Calculated properties

Calculations on a Hf atom (bonded to 5 O at 2.01 to 2.43 Å and 2 N at 2.12 to 2.50 Å; bonded to the added N; 2.6 Å into the amorphous HfO2 from the electrode's outer plane) at interstitial N (2.2 Å into the amorphous HfO2 from the electrode's outer plane) in a stack of TiN(001)/a-HfO2/TiN(001) MIM structure with LAK ΔSCF on r²SCAN geometries (remark: atoms' shifts narrowly missed their lab check; one small model of the interface; the stack has a lower, rebuilt form; includes a wider rearrangement of the stack; without the defect, a final state screened by an electron from the metal, up to 1 eV under the poorly screened one; the frozen core made Hf's shifts 21% too large in test molecules) yield a ΔBE (Hf 4f, same atom, with defect minus without) of 0.09 eV. Calculations on the (Ca_Hf–S_O) defect complex in monoclinic HfO2 in P2_1/c, #14 (charge -2, on the O site with 3 Hf at 2.04 to 2.14 Å, atom: Hf with 6 O at 2.06 to 2.22 Å and 1 S at 2.40 Å, 2.4 Å from the defect) with HSE06 ΔSCF on r²SCAN geometries (remark: such values missed their lab check, which had only other elements; the frozen core may make Hf's shifts 10 to 20% too large) yield a Hf 4f core-electron binding energy shift (ΔCEBE) relative to the pristine lattice of -0.69 eV. With PBEsol ΔSCF on r²SCAN geometries, we obtain for the (F_O–Ti_Hf) defect complex in ordered Hf0.5Zr0.5O2 in Pc, #7 (polar orthorhombic phase, Hf and Zr in alternate (001) planes, charge +1, on the O site with 2 Hf at 2.04 to 2.13 Å and 1 Zr at 2.17 Å, atom: Hf with 6 O at 2.09 to 2.21 Å and 1 F at 2.11 Å, 2.1 Å from the defect) (remark: such values missed their lab check, which had only other elements; the frozen core may make Hf's shifts 10 to 20% too large) a Hf 4f core-electron binding energy shift (ΔCEBE) relative to the pristine lattice of 0.37 eV. With PBEsol ΔSCF on HSE06 geometries, we obtain for a Hf atom (bonded to 5 O at 1.99 to 2.16 Å; 2.4 Å from the defect's centre; 0.4 Å into the amorphous HfO2 from the interface) at an O vacancy (charge +2; 0.6 Å into the amorphous InGaZn4O7 from the interface) in a stack of bilayer of a-HfO2 on top of a-InGaZn4O7 (remark: atoms' shifts narrowly missed their lab check; one small model of the interface; includes a wider rearrangement of the stack; the frozen core made Hf's shifts 21% too large in test molecules) an E_B − ⟨E_B⟩ for Hf 4f (average taken inside the amorphous HfO2 without the defect) of 0.38 eV, a Hf 4f core-level shift in the initial-state approximation, relative to the average for atoms inside the amorphous HfO2 in the absence of the defect of 0.39 eV and a Hf 4f CLS, screening part (ref. mean line inside defect-free a-HfO2) of -0.01 eV.